Simulation summary

PbTiO₃ with the perovskite structure, (111)-oriented film under -2% biaxial strain, space group P1, pseudocubic axes with a ≤ b ≤ c / r2SCAN+rVV10 (remark: not checked against measurements; functionals give different space groups; one mode may be slightly unstable) / a-axis lattice constant: 3.915 Å / unit cell parameter b: 3.922 Å / cell length c: 3.981 Å / V/f.u.: 61.10 Å³ / mean bridging-anion bond angle between neighbouring octahedra: 168.4 deg / largest departure of a unit-cell angle from 90°: 1.3 deg
cubic zinc-blende AlN with 12.5% of the cations substituted by Be and 12.5% by Zr, fully relaxed Al₃₆Be₆Zr₆N₄₈ supercell, one special quasi-random structure / r2SCAN+rVV10 (remark: not checked against measurements) / a-axis lattice constant: 4.403 Å
a (111) superlattice of perovskite CaTiO3 and CaZrO3, 3 and 1 cation planes in turn, stress-free, space group P21/c, pseudocubic axes a ≤ b ≤ c / r2SCAN+rVV10 (remark: not checked against measurements) / a-axis lattice constant: 3.851 Å / unit cell parameter b: 3.863 Å / cell length c: 3.863 Å / V/f.u.: 57.46 Å³ / mean bridging-anion bond angle between neighbouring octahedra: 151.6 deg / largest departure of a unit-cell angle from 90°: 1.2 deg
Ruddlesden-Popper Sr₅Ti₄O₁₃ with 2 Sr replaced by Ba per 2 formula units, lowest arrangement found, stress-free, space group Cc, the ideal Ruddlesden-Popper cell's axes a ≤ b / GGA-PBEsol (remark: not checked against measurements) / a-axis lattice constant: 3.912 Å / unit cell parameter b: 3.912 Å / cell length c: 35.930 Å / V/f.u.: 274.94 Å³ / mean bridging-anion bond angle between neighbouring octahedra: 176.7 deg
anatase TiO2 with 2 Ga for Ti and 1 O vacancy in 24 formula units, lowest arrangement found, stress-free, space group P2/m, the ideal anatase cell's axes a ≤ b / GGA-PBEsol (remark: not checked against measurements; its symmetry isn't settled) / a-axis lattice constant: 3.743 Å / unit cell parameter b: 3.795 Å / cell length c: 9.672 Å / V/f.u.: 34.35 Å³ / largest departure of a unit-cell angle from 90°: 0.3 deg
rs-AlN with 12.5 cation% Mg and 12.5 cation% Ge, fully relaxed Al₃₆Mg₆Ge₆N₄₈ supercell, one special quasi-random structure / r2SCAN+rVV10 (remark: not checked against measurements) / a-axis lattice constant: 4.081 Å
planar-constrained hexagonal h-GaN with 8.33% of the cations replaced by Zn and 8.33% by Si, film constrained in plane to the (0001) net of the wurtzite phase, equibiaxial strain +2%, alloy modeled by one Ga₄₀Zn₄Si₄N₄₈ SQS / r²SCAN (remark: not checked against measurements) / a-axis lattice constant: 3.233 Å / c-axis length: 4.853 Å
cubic zinc-blende Al₀.₇₅Sc₀.₂₅N with 2.08% of the cations substituted by Mg and 2.08% by Hf, fully relaxed Al₃₄Sc₁₂HfMgN₄₈ supercell, one special quasi-random structure / r2SCAN+rVV10 (remark: not checked against measurements) / a-axis lattice constant: 4.508 Å
planar-constrained hexagonal h-AlN with 25% of the cations replaced by Mg and 12.5% by Ta, film constrained in plane to the (0001) net of the wurtzite phase, equibiaxial strain -3%, alloy modeled by one Al₃₀Mg₁₂Ta₆N₄₈ SQS / r²SCAN (remark: not checked against measurements) / a-axis lattice constant: 3.125 Å / c-axis length: 4.685 Å
layered hexagonal phase of ZnS with a cadmium cation fraction of 50%, constrained to stay flat, fully relaxed Zn₂₄Cd₂₄S₄₈ supercell, one special quasi-random structure / r2SCAN+rVV10 (remark: not checked against measurements) / a-axis lattice constant: 4.162 Å / c-axis length: 5.760 Å
Ho-doped polar orthorhombic HfO₂ (Pca2₁) with Ho on 6.25% of cation sites and charge-compensating vacancies on 1.56% of O sites, fully relaxed Hf₃₀Ho₂O₆₃ supercell, one special quasi-random structure / r²SCAN (remark: not checked against measurements) / a-axis lattice constant: 5.262 Å / b-axis lattice parameter: 5.045 Å / c-axis length: 5.088 Å
cubic zinc-blende GaN with 37.5% of the cations substituted by Mg and 12.5% by W, fully relaxed Ga₂₄Mg₁₈W₆N₄₈ supercell, one special quasi-random structure / GGA-PBEsol (remark: not checked against measurements) / a-axis lattice constant: 4.621 Å